## reconstructed C54 TiSi$_2$(001) slab with 3.8 F per nm² adsorbed, reaction F(g) → F(surface), periodic surface cell, 1.57 nm² in area
rev-vdW-DF2//r2SCAN+rVV10 results
remark: not checked against measurements; a rebuilt layer, which a real surface needn't reach
mean reaction energy between zero coverage and this coverage: -5.64 eV

## solid Al(hfac)3, molecular crystal, space group P21/c, 4 formula units per primitive cell, hypothetical packing copied from the Cr analogue
r2SCAN+rVV10//rev-vdW-DF2 results
remark: the same calculation in rev-vdW-DF2 missed its lab check on differences between like compounds; melting and decomposition are ignored; a very soft mode may overstate the entropy and pressure
decadic logarithm of the saturation pressure p$_{sat}$ in Pa at 75 °C: -0.1

## amorphous ternary oxide containing indium and gallium in a mole ratio of 2 to 1, O atom (bonded to 1 In and 2 Ga; 2.96 Å from the defect) at interstitial H (charge -1; as a hydroxyl; nearest metals Ga at 2.4 Å, In at 2.7 Å, In at 2.8 Å, Ga at 2.8 Å and In at 3.0 Å)
r²SCAN results
remark: not checked against measurements; a learned potential made the glass; it may ionize in a larger cell; metals trap two of the electrons, and in HSE06 such forms are almost never as stable as charge +1; without the cell's charged background, about 0.2 eV higher per unit of positive charge; with the core hole its sign may differ
initial-state O 1s binding energy relative to the average for oxygen in the defect-free film: -0.23 eV
O 1s BE shift (initial state only, same atom, defective minus pristine): -0.11 eV

## Bi_W substitutional defect in amorphous W$_{39}$Si$_{23}$N$_{38}$, avg. over sites
r²SCAN results
remark: a learned potential made the glass
net atomic charge of Bi from Bader analysis: 0.52 e
volume assigned to bismuth by Bader partitioning of the charge density: 19.9 Å^3
local magnetic moment of Bi: 0 μ_B
first-neighbour distance of the Bi atom: 2.38 Å

## Al(Me-amd)(CH3)2 adsorbed on Al-terminated θ-CuAl2(001), Me-amd: N,N'-dimethylacetamidinate
rev-vdW-DF2 results
remark: this method missed its lab check on binding energies; some starts fell apart, so it may be short-lived
adsorption Gibbs free energy ΔG$_{ads}$(T, p) at T = 200 °C and p = 10 Pa, harmonic approximation: -0.08 eV
adsorption Gibbs free energy ΔG$_{ads}$(T, p) at T = 300 °C and p = 10 Pa, harmonic approximation: 0.27 eV

## a-SiO$_2$ with OH coverage of 4.1 nm⁻², O atom (in C8H20HfO4; bonded to C and Hf, and to Si of the surface) of reacted Hf(OEt)4 (split into C6H15HfO3 (on O) and C2H5O (on Si)), adsorbed at a surface density of 0.34 × 10¹⁴ per cm²
PBEsol ΔSCF on r2SCAN+rVV10 geometries results
remark: not checked against measurements; one small patch, and a learned potential made the glass; the surface is metastable, as it has a lower form; other products may be lower
core-level O 1s binding-energy shift (relative to O bonded to C and Hf in gaseous Hf(OEt)4, a mean over 4 such atoms): 1.61 eV

## Mo/o-Hf$_{0.5}$Zr$_{0.5}$O$_2$/Mo stack in short circuit ((001)-oriented Pca2_1 film, (110)-oriented metal), film: 8 cation layers, ordered alloy, single domain, electrodes: BCC Mo strained to film, interfaces: abrupt, polarization reference: cubic fluorite
PBEsol on r2SCAN+rVV10 geometries results
remark: the same calculation in r2SCAN+rVV10 missed its lab check; includes any change in the interface's bonding
n-type SBH difference between polarization states (away from minus toward the electrode): 0.07 eV

## 4H-SiC [P6$_3$mc], fluorine-boron pair (F$_{\mathrm{i}}$–B$_{\mathrm{C}}$), 4H polytype, charge -1, spin 1/2, on the quasi-cubic site of C, about Cs symmetry, nucleus: B with 4 Si at 1.91 to 2.03 Å and 1 F at 2.14 Å, part of the defect and with the most spin
DD-PBE0 on HSE06 geometries results
remark: this charge is never the stable one
¹¹B Fermi contact term A$_{iso}$: 27.6 MHz
dipolar hyperfine coupling T of ¹¹B (A∥ = a$_{iso}$ + 2T): 29.2 MHz
e²qQ/h for ¹¹B: 2.02 MHz
N↑ − N↓ in the atom's Voronoi cell: 0.401 electrons

## amorphous GeO2, reaction Ge-O + CH3OH → Ge-OCH3 + H-O of one molecule with one Ge-O bond, lowest found in a search over such bonds
rev-vdW-DF2 on r2SCAN+rVV10 geometries results
remark: the same calculation in r2SCAN+rVV10 missed its lab check on reaction energies; a learned potential made the glass; the attacked bond doesn't fully break
reaction energy relative to the gas-phase molecule and the pristine glass (negative = exothermic): -0.82 eV

## amorphous HfO$_2$ bearing 6.7 fluorine atoms per square nanometer, surface Hf atom (bonded to 5 O and F, and to C of the adsorbate; 3.3 Å below the adsorbate-free surface's top heavy atom) beside intact adsorbed GaMe3, adsorbed at a surface density of 0.84 × 10¹⁴ per cm²
HSE06 ΔSCF on r2SCAN+rVV10 geometries results
remark: its lab check passed, but had no case like this; one small patch, and a learned potential made the glass; the surface is metastable, as it has a lower form; less sure for a transition metal in a compound
binding energy offset of the hafnium 4f7/2 photoemission peak from the substrate's own peak: 0.82 eV

## hexagonal GaN, calcium-boron pair (Ca$_{\mathrm{Ga}}$–B$_{\mathrm{Ga}}$), charge 0, Cs symmetry, local vibrational mode: the 2nd highest of 9
r²SCAN results
vibrational frequency in the harmonic approximation: 920 cm^-1
harmonic local-mode frequency with boron-10 substituted for the defect's boron-11 atom: 950 cm^-1

## Hf$_{0.5}$Zr$_{0.5}$O$_2$/SiO$_2$ (IL)/Si(001), Hf atom (bonded to 5 O at 2.00 to 2.11 Å; 2.1 Å from the defect's centre; 3.8 Å into the amorphous Hf0.5Zr0.5O2 from the SiO2/Hf0.5Zr0.5O2 interface nearest the channel's lower face) at an O vacancy (charge 0; 2.8 Å into the amorphous Hf0.5Zr0.5O2 from the SiO2/Hf0.5Zr0.5O2 interface nearest the channel's lower face) in a stack
r2SCAN ΔSCF on HSE06 geometries results
remark: atoms' shifts narrowly missed their lab check; one small model of the interface; a final state kept from drawing electrons into an empty level; the frozen core made Hf's shifts 21% too large in test molecules
Hf 4f XPS peak shift toward higher binding energy from the average position inside the amorphous Hf$_{0.5}$Zr$_{0.5}$O$_2$ before the defect is introduced: -0.71 eV